Crystal, Space group, Functional, Cell volume per atom [Å3/atom]
Hf4NbZn5, P4/mmm, MACE-MPA-0 (machine-learned potential), 18